{"formula": "trigonal Mg2CdO3", "sg": "P-3m1", "case": "nitrogen at the oxygen position (N_O), 2d position, fractional coordinates 1/3, 2/3, 0.81, growth conditions that best promote this defect", "xc": "r²SCAN with HSE06 band edges", "defect formation energy at mid-gap [eV]": 3.70}
{"formula": "tetragonal ZnGa2GeN4", "sg": "I-42m", "case": "oxygen at the nitrogen position (O_N), chemical potential limit: equilibrium with host decomposition phases", "xc": "r²SCAN with HSE06 band edges", "defect formation energy at mid-gap [eV]": 0.09}
{"formula": "CaSi(BO3)2", "sg": "R-3", "case": "Ho on Ca's site, in the growth that favours it most", "xc": "r²SCAN with HSE06 band edges", "defect formation energy at mid-gap [eV]": 0.20}
{"formula": "TiSnO4", "sg": "Cm", "case": "interstitial O, in the growth that favours it most", "xc": "r²SCAN with HSE06 band edges", "remark": "further charges may be stable", "defect formation energy at mid-gap [eV]": 3.34}
{"formula": "orthorhombic Er2HfS5", "sg": "Pnma", "case": "fluorine at the sulfur position (F_S), 8d (0.1, 0.04, 0.66), at the defect's most favourable chemical potentials", "xc": "r²SCAN with HSE06 band edges", "defect formation energy at mid-gap [eV]": 0.15}
{"formula": "monoclinic SrSn2Cl6·5H2O", "sg": "C2/c", "case": "oxygen vacancy (V_O), defect on 4e at 0, 0.22, 0.25, at the chemical potentials of the phases the host would decompose to", "xc": "r²SCAN+rVV10 with HSE06 band edges", "remark": "further charges may be stable", "defect formation energy at mid-gap [eV]": 0.91}
{"formula": "rhombohedral SrLaSbTe", "sg": "R3m", "case": "terbium at the lanthanum position (Tb_La), in the growth environment that most promotes this defect", "xc": "r²SCAN+rVV10 with HSE06 band edges", "defect formation energy at mid-gap [eV]": 0.20}
{"formula": "monoclinic AgCdInS3", "sg": "Cm", "case": "lithium at the cadmium position (Li_Cd), in the growth environment that most promotes this defect", "xc": "r²SCAN+rVV10 with HSE06 band edges", "remark": "further charges may be stable", "defect formation energy at mid-gap [eV]": 0.30}
{"formula": "ZnSiAsP", "sg": "I212121", "case": "O on P's site, in the growth that favours it most", "xc": "r²SCAN with HSE06 band edges", "remark": "further charges may be stable", "defect formation energy at mid-gap [eV]": 2.05}
{"formula": "BaRh2Ge4S6", "sg": "Pbca", "case": "Se on S's site, site 8c at 0.13 0.22 0.88, in the growth that favours it most", "xc": "r²SCAN with HSE06 band edges", "defect formation energy at mid-gap [eV]": 0.09}
{"formula": "SiAsTe3", "sg": "R-3", "case": "Sb on Te's site, in the growth that favours it most", "xc": "r²SCAN+rVV10 with HSE06 band edges", "defect formation energy at mid-gap [eV]": 0.57}
{"formula": "monoclinic Mg2ZnS3", "sg": "Cc", "case": "hydrogen at an interstitial site (H_i), in the growth environment that most promotes this defect", "xc": "r²SCAN with HSE06 band edges", "defect formation energy at mid-gap [eV]": 1.86}
{"formula": "minrecordite CaZn(CO3)2", "case": "neodymium at the calcium position (Nd_Ca), in the growth environment that most promotes this defect", "xc": "r²SCAN with HSE06 band edges", "defect formation energy at mid-gap [eV]": 0.83}
{"formula": "BiIrS", "sg": "P213", "case": "Br on S's site, in the growth that favours it most", "xc": "r²SCAN with HSE06 band edges", "remark": "further charges may be stable", "defect formation energy at mid-gap [eV]": 1.48}
{"formula": "orthorhombic BaGe2", "case": "boron at the germanium position (B_Ge), 8d (0.19, 0.06, 0.65), at the defect's most favourable chemical potentials", "xc": "r²SCAN with HSE06 band edges", "defect formation energy at mid-gap [eV]": 2.37}
{"formula": "tetragonal MgHgCd2Se4", "sg": "I-42m", "case": "cadmium vacancy (V_Cd), in the growth environment that most promotes this defect", "xc": "r²SCAN+rVV10 with HSE06 band edges", "remark": "further charges may be stable", "defect formation energy at mid-gap [eV]": 1.83}